crystal  functional  shortest bond from adsorbate I to surface Ti [Å]  C-H bond length within the adsorbate [Å]  C-I bond length within the adsorbate [Å]
CH3I adsorbed on the TiSi2 (131) facet terminated by silicon and titanium (C54 structure, a axis shortest, c axis longest)  rev-vdW-DF2  2.81  1.09  2.18